DFT results

1. bare W(110), surface W atom (bonded to 10 W, and to Mo and Cl of the adsorbate; 0.1 Å above the adsorbate-free surface's top heavy atom; one of 4 alike) beside the adsorbed product of the step MoCl4* → MoCl3* + Cl* (earlier: MoCl5 dissociates at its bond to Cl), coverage 0.88 per nm²: r2SCAN ΔSCF on r2SCAN+rVV10 geometries (remark: its lab check passed, but had no case like this; the product may have lower forms) W 4f7/2 binding energy (referenced to the Fermi level, calibrated to one measured line) 31.33 eV, W 4f7/2 CLS relative to the substrate component -0.06 eV, W 4f7/2 core-level shift excluding final-state screening, relative to the same line of the substrate -0.02 eV, W 4f7/2 final-state shift vs. the substrate line -0.04 eV